Simulation summary

r2SCAN with semicore states predicts that an O atom (bonded to 1 In, 1 Ga and 1 Zn at 1.82 to 2.28 Å) in a-InGaZnO4 (cooling rate 3 K/ps) (pristine structure from quench run 8) (remark: such values missed their lab check; a learned potential made the glass; the sign means little, as η is near 1) has a nuclear quadrupole coupling constant C_Q of ¹⁷O of 3.60 MHz.

harmonic transition-state theory on r2SCAN+rVV10//rev-vdW-DF2 gives the elementary step SiH3Br* + * → SiH3* + Br* on tetragonal MoSi2(112) with Si termination (remark: the same calculation in rev-vdW-DF2 missed its lab check on barriers) a lg(k_fwd/s⁻¹) at 200 °C of 8.7, a lg(k_fwd/s⁻¹) at 300 °C of 9.2, a lg(k_fwd/s⁻¹) at 400 °C of 9.6, a log₁₀(k_−1/s⁻¹), reverse step, per site with θ = 1 for each reacting adsorbate, T = 300 °C of -2.7 and a log10 of the reactive sticking probability at 300 °C of -2.9.

rev-vdW-DF2//r2SCAN+rVV10 gives the reaction OH* + CF3C2H4SH → C3H4F3S* + H2O on amorphous SiO2 film surface with an areal OH density of 4.1/nm² (1.45 nm² supercell) (remark: r2SCAN+rVV10 missed its lab check on barriers; an unconfirmed saddle; one patch of a glass that a learned potential made; the slab has a lower form) a transition-state energy relative to the adsorbed state of 1.39 eV and a ΔE_TS (vs. separated reactants) of 0.71 eV.

r2SCAN+rVV10 gives an isolated slab with 8 metal-atom layers built from bulk P42/nmc ZrO2 in the (100) orientation (indexed with a = 3.6 Å, b = 3.6 Å, c = 5.2 Å, coverage of 3 HF per 37 Å² on each surface) (remark: not checked against measurements; it may have no barrier to the lower form; sensitive to the arrangement of H; only metastable) a mean bond length of F bound to 1 cation (at the face with the lower vacuum level) of 2.01 Å, a mean Bader charge of F bound to 1 cation (at the face with the lower vacuum level) of -0.75 e, an average metal–fluorine bond distance for F bonded to 2 cations on the side with the lower vacuum level of 2.17 angstrom, a mean Bader charge on F atoms coordinated by 2 cations on the lower-vacuum-level face of -0.80 e, an average metal–oxygen bond distance for O bonded to 3 cations on the side with the lower vacuum level of 2.08 angstrom and a mean Bader charge on O atoms coordinated by 3 cations on the lower-vacuum-level face of -1.30 e.

r2SCAN+rVV10 gives the reaction Si-H* + SiH3(NiPr2) → Si-SiH3* + HNiPr2 (ligand exchange on a hydrogen-ended surface) on H-terminated Si(100)-(2×1) with one H per dimer atom (1.18 nm² surface cell) (remark: not checked against measurements) a reactant adsorption energy (negative if bound) of -0.43 eV, an energy of the separated products relative to the separated reactants of -0.02 eV, a reaction energy excluding product desorption (separated reactants to adsorbed products) of -0.29 eV and an energy cost of desorbing the gaseous product from the surface of 0.27 eV.

transition-state theory on HSE06-D3(BJ)//r2SCAN+rVV10 gives MoO2Cl2 adsorbed on a full inhibitor layer of (dimethylamino)trimethylsilane (bound by SiMe3(NMe2) + H* → SiC3H9* + C2H7N; 3.4 per nm²), less one molecule per cell, on amorphous TiO2 film surface with an areal OH density of 4.1/nm² (1.46 nm² supercell, gas pressure 10 Pa) (remark: not checked against measurements; one patch of a glass that a learned potential made; with estimated vibrations) a log10 of the fractional coverage of physisorbed or chemisorbed intact molecules in equilibrium with the gas at 400 °C, not counting reactions of -7.4.

r2SCAN+rVV10 gives polar orthorhombic (Pca21) ZrO2 with Sn on 18.8% of the cation sites (stress-free, one quasi-random Zr26Sn6O64 cell, single domain, axis 1 the long one and 3 along the polarization as counted from fluorite) (remark: not checked against measurements) a stiffness coefficient C11 of 218 GPa, a stiffness coefficient C22 of 358 GPa, a stiffness coefficient C33 of 338 GPa, a stiffness coefficient C23 of 102 GPa, a stiffness coefficient C13 of 29 GPa and a stiffness coefficient C12 of 81 GPa.

ωB97M-V//PBE0-D3(BJ) gives the gas-phase reaction Ti(NEt2)4 + H2 → TiH(NEt2)3 + HNEt2 (remark: not checked against measurements) a ΔH_rxn at 298 K of 70.5 kJ mol⁻¹, a reaction Gibbs free energy at 298 K and 1 bar of 50 kJ mol⁻¹, a reaction Gibbs free energy at 500 K and 1 bar of 35 kJ mol⁻¹ and a reaction Gibbs free energy at 700 K and 1 bar of 22 kJ mol⁻¹.

r²SCAN gives monoclinic Pt5P2 (C2/c) (r2SCAN-relaxed structure, b < c < a) a product of bulk resistivity and electron mean free path ρ_0λ (constant λ, conductivity averaged over directions) of 17.7 ×10⁻¹⁶ Ω m².

TASK gives C49 TiSi2 (Cmcm) (remark: not checked against measurements) a specific Sharvin conductance, (111) plane of 0.375 ×10¹⁵ S/m² and an orientation-averaged ballistic conductance per unit area of 0.328 ×10¹⁵ S/m².

r2SCAN+rVV10 gives HCl/α-Al2O3(0001), hydroxylated (terminal OH: 5.1 nm⁻², bridging OH: 5.1 nm⁻²) (adsorbed as the whole molecule, 0.73 per square nanometre) (remark: at best metastable, as a reacted form is lower in r2SCAN+rVV10) an E_def(surface) of 0.02 eV, an energy cost of distorting the adsorbate from its free geometry to its adsorbed geometry of 0.00 eV, an E_int between the deformed adsorbate and surface of -0.25 eV, a non-local van der Waals contribution to the adsorption energy of -0.11 eV, an adsorption-induced change in zero-point energy of 0.05 eV and a highest harmonic ν̃ of the adsorbate of 2922 1/cm.

ωB97M-V/SMD//B3LYP-D4 predicts that the transition state in the aqueous cleavage of the Ge-Si bond of GeH2(SiH3)-SiH3 (a cluster model of SiGe) by H3PO4 (3 further explicit waters, etchant at 1 mol/L, direct path with no adduct; at this point: Ge-O forms, Ge-Si breaks and 3 H transfers) has a Ge-Si Wiberg bond order (bond to the leaving group) of 0.21, a net atomic charge of the germanium centre from intrinsic atomic orbitals of 0.53 e, an IAO atomic charge on the departing Si atom of -0.05 e and a WBI of the forming Ge–O bond of 0.50.

HSE06 predicts that Sb on Se's site in α-GeSe (Pnma) (with the pure elements as reservoirs) (remark: not checked against measurements) has a defect formation enthalpy with the Fermi energy at midgap of 1.32 eV, a stable charge state q at midgap E_F of -1 e, a defect formation energy ΔH_D,q (q = 0, E_F = E_V) of 1.72 eV and a defect formation energy ΔH_D,q (q = -1, E_F = E_V) of 2.00 eV.

HSE06 gives polar orthorhombic (Pca21) HfO2 with Ni on 9.38% of the cation sites and compensating vacancies on 4.69% of the O sites (stress-free, one quasi-random Hf29Ni3O61 cell, single domain, axis 1 the long one and 3 along the polarization as counted from fluorite) (remark: not checked against measurements) a stiffness coefficient C11 of 334 GPa, a stiffness coefficient C22 of 364 GPa, a stiffness coefficient C33 of 368 GPa, a stiffness coefficient C23 of 117 GPa, a stiffness coefficient C13 of 101 GPa and a stiffness coefficient C12 of 128 GPa.

LAK on r2SCAN geometries predicts that an In atom (neighbours O at 2.06, 2.10, 2.12, 2.17 and 2.30 Å; nearest metal In at 3.23 Å; 4.41 Å from the defect) at an O vacancy (charge +1; the missing O was bonded to 3 In and 1 Ga; nearest metals In at 1.9 Å, Ga at 2.0 Å, In at 2.7 Å, In at 2.7 Å and In at 3.6 Å) in a-InGaZnO (In:Ga:Zn = 3:1:1) (remark: a learned potential made the glass; this form is never the stable one in HSE06) has a s-orbital spin population in the atom's PAW sphere of 0.004 electrons, a p-orbital spin population in the atom's PAW sphere of 0.003 electrons and a local d spin magnetization in the PAW sphere of 0.001 electrons.

binary-encounter-Bethe (BEB) theory on Hartree-Fock orbitals with an ωB97M-V threshold gives gaseous borazine (remark: not checked against measurements) a maximum total ionisation cross section by electron impact of 12.1 Å² and an electron energy E_max at peak ionization cross section of 78 eV.